[ωB97M-V//r2SCAN+rVV10] hydroxylated α-cristobalite SiO₂(101) with 4.9 single silanols per nm², reaction O-SiH2(NEt2)* + H2O → O-SiH2(OH)* + HNEt2 (co-reactant's ligand exchange; following O-H* + SiH2(NEt2)2 → O-SiH2(NEt2)* + HNEt2; the grafted Si is bonded to one O of the surface), 1.63 nm² simulation cell (remark: r2SCAN+rVV10 missed its lab check on barriers; the saddle covers only part of the step): forward reaction barrier from the adsorbed state = 0.61 eV, apparent activation energy (TS relative to the separated reactants) = -0.03 eV, energy barrier of the reverse surface reaction, from adsorbed products = 1.07 eV, energetic span of the reaction path, desorption included (largest rise from any state to a later one) = 0.85 eV
[r2SCAN+rVV10] clean Si(001)-(2×1) under +1.5% biaxial strain, reaction S (adatom) + Si (top layer) → S (top layer) + Si (adatom) (an adatom's exchange into the top layer), 2.44 nm² simulation cell (remark: not checked against measurements; a bare dimer is flat rather than buckled in some state; a higher saddle may lie on the way; a structure isn't fully relaxed; its electronic state is in doubt; on this stretched face a flat dimer may be lower; the path was followed in a higher electronic state): activation energy Ea = 1.88 eV, reverse activation barrier Ea(rev) = 0.68 eV
[RPBE//r2SCAN+rVV10] bare (111) face of copper, reaction Ti(NMe2)4 → C8H23N4Ti* + H* (by C-H scission; Ti(NMe2)4 = tetrakis(dimethylamido)titanium), 0.88 nm² periodic slab model (remark: r2SCAN+rVV10 missed its lab check on barriers; crowded by its periodic images): transition-state energy relative to the adsorbed state = 0.86 eV, apparent barrier (transition state vs. separated reactants) = 2.65 eV
[r2SCAN+rVV10] a-HfO₂ (F coverage: 6.7 nm⁻²), reaction MoF6 → MoF5* + F* (with one of the surface's O pulled off it and onto the Mo in the product's settled form), 1.19 nm² periodic slab model (remark: this method missed its lab check on barriers; includes a rearrangement of the surface; one patch of a glass that a learned potential made; the slab has a lower form): transition-state energy relative to the adsorbed state = 0.12 eV
[ωB97M-V//r2SCAN+rVV10] H-terminated Si₀.₅Ge₀.₅(100)-(2×1) (one H per dimer atom), reaction Si-H* + SiH2Cl2 → Si-Cl* + SiH3Cl, 1.22 nm² periodic slab model (remark: r2SCAN+rVV10 missed its lab check on barriers; one random arrangement of the alloy): transition-state energy relative to the adsorbed state = 1.58 eV, apparent barrier (transition state vs. separated reactants) = 1.20 eV
[HSE06-D3(BJ)//r2SCAN+rVV10] H-terminated GaN(0001), reaction GaH(g) + H* → GaH2* (insertion in a surface bond) at a surface Ga atom, H coverage of 3/4 monolayer, surface supercell of 1.05 nm² (remark: not checked against measurements): forward reaction barrier from the adsorbed state = 1.79 eV, apparent activation energy (TS relative to the separated reactants) = -0.90 eV, reverse activation barrier Ea(rev) = 1.60 eV
[r2SCAN+rVV10] bare Ir(111), reaction SiMe3(NMe2) → C5H14NSi* + H* (by C-H scission; SiMe3(NMe2) = (dimethylamino)trimethylsilane), 1.02 nm² cell (remark: this method missed its lab check on barriers): transition-state energy relative to the adsorbed state = 0.38 eV, apparent barrier (transition state vs. separated reactants) = -1.03 eV
[RPBE//r2SCAN+rVV10] bare Ru(0001), reaction EtSH → C2H5S* + H* (EtSH = ethanethiol), 1.01 nm² cell (remark: r2SCAN+rVV10 missed its lab check on barriers): transition-state energy relative to the adsorbed state = 0.16 eV, apparent barrier (transition state vs. separated reactants) = -0.54 eV